Computed values

Q: What does rVV10 give for C2N2S3 (Pnma, #62) (remark: doubtful: it relaxed to a cell whose proportions differ from the given one's by over 8%)?
A: The harmonic mean of the directional hole effective masses is 2.745 mₑ.

Q: What does rSCAN give for Ti2FeCo (P4/mmm) (remark: doubtful)?
A: The density of states N(E) averaged over approximately EF ± 0.2 eV is 0.441 states/eV per atom, the average band velocity magnitude at EF is 4.731 10⁵ m/s, the DOS spin polarization near EF is 36.62 % and the largest atomic spin magnetic moment is 1.672 μ_B.

Task: estimate the AM05 result for V2Pd3Pt3 intermetallic (Pmmm, #47).
Answer: density of states N(E) averaged over approximately EF ± 0.2 eV 0.922 states/eV per atom, DOS spin polarization near EF 17.31 % and largest atomic spin magnetic moment 0.290 μ_B

Q: What does MACE-MPA-0 (machine-learned potential) give for palladium indium telluride (Pd2InTe) (P-6m2, #187)?
A: The second-order elastic constant C44 is 34.95 GPa, the Poisson's ratio from the Hill-averaged bulk and shear moduli is 0.381, the longitudinal sound velocity vl (polycrystalline) is 3.405 km s⁻¹, the transverse acoustic velocity vT in polycrystalline form is 1.494 km s⁻¹ and the Debye temperature from elastic constants is 180.9 K.

Q: What does GGA-PBEsol give for FeAu (R-3m) (spins alternating (10-11) planes)?
A: The atomic volume is 15 A^3/atom.

Task: estimate the r²SCAN result for Ni2Ag2Cu3Al3 intermetallic (Cm, #8) (P = 6 GPa).
Answer: density of states N(E) averaged over approximately EF ± 0.2 eV 0.360 states/eV per atom

Task: estimate the GGA-PBEsol result for MgHg2Zn3Te6 (Pmm2).
Answer: harmonic mean of the directional hole effective masses 0.142 mₑ, G_Hill 17.25 GPa, polycrystalline Young's modulus (Hill) 45.85 GPa, Poisson's ratio from the Hill-averaged bulk and shear moduli 0.329 and longitudinal sound velocity vl (polycrystalline) 3.301 km s⁻¹

Q: What does GGA-PBEsol give for GaBi5 intermetallic (C2/c, #15) (P = 6 GPa)?
A: The density of states N(E) averaged over approximately EF ± 0.4 eV is 0.523 states/eV per atom.

Task: estimate the r2SCAN+D3(BJ) result for C18H10Cl2N2O4 (P2_1/c, #14) (P = 1.5 GPa).
Answer: maximum first-shell N–neighbour separation r_max 1.082 Å and relative volume change -7.628 %

Q: What does r2SCAN+rVV10 give for Ta3Ni2 (I4/mmm)?
A: The atomic volume is 15 A^3/atom.

Q: What does rVV10 give for vanadium bromide (VBr3) (C2/m, #12) (ferromagnetic)?
A: The atomic volume is 27 A^3/atom.

Q: What does DFT-LDA give for MnCoPt2Ni2 intermetallic (P2/m, #10) (remark: doubtful: it includes the strain energy of another functional's geometry)?
A: The ΔHf is 0.0 eV atom⁻¹.

Task: estimate the GGA-PBEsol result for K2Pd2CoS4 (Fmmm) (spins alternating (100) planes).
Answer: theoretical density 3.989 g cm⁻³ and nearest-neighbor distance averaged over all atoms 2.484 Å

Task: estimate the HSE result for CFe2LaSi2Y (Cm, #8) (-1.2% strain applied along the [010] axis).
Answer: density of states N(E) averaged over approximately EF ± 0.2 eV 0.248 states/eV per atom, energy difference ΔE with respect to the unstrained lattice 1.629 meV/atom and σ_uniaxial (tensile > 0) -2.668 GPa

Task: estimate the HSEsol result for MoS2SnTe2 (P-3m1, #164).
Answer: computed E_gap 0.0 eV

Task: estimate the HSE result for cesium calcium manganese telluride (Cs2CaMn2Te4) (C2/m, #12) ((010) in-plane biaxial strain of +0.8%).
Answer: computed E_gap 2.8 eV

Task: estimate the DFT-LDA result for FeAu2In intermetallic (Pmmm, #47).
Answer: atomic volume 16 A^3/atom

Q: What does GGA-PBEsol give for ruthenium cobalt aluminum carbide (RuCo2AlC) (P4/mmm, #123)?
A: The bulk modulus B0 is 258 GPa.

Q: What does HSE give for CaMnCl6 (R-3)?
A: The G_Hill is 12.85 GPa, the polycrystalline Young's modulus (Hill) is 32.11 GPa, the second-order elastic constant C11 is 35.17 GPa, the second-order elastic constant C12 is 7.32 GPa, the second-order elastic constant C13 is 16.90 GPa and the second-order elastic constant C33 is 45.82 GPa.

Q: What does r²SCAN give for Bi2OSeSr5 (P4/mmm, #123)?
A: The bulk modulus B0 is 41 GPa.

Q: What does vdW-DF-cx give for zirconium iridium rhodium arsenide (Zr4IrRh3As4) (P-43m, #215)?
A: The conduction-band effective mass is 0.51 mₑ.

Q: What does r²SCAN give for Ni5Ag3In4 intermetallic (P3m1, #156) (+1.5% strain applied along the [11-20] axis)?
A: The atomic volume is 15 A^3/atom.

Q: What does r²SCAN give for barium magnesium zinc arsenide (Ba2MgZnAs4) (I-4m2, #119)?
A: The ΔHf is -0.9 eV atom⁻¹.

Task: estimate the r²SCAN result for AlAs5BGa3 (R3m, #160).
Answer: ΔHf -0.3 eV atom⁻¹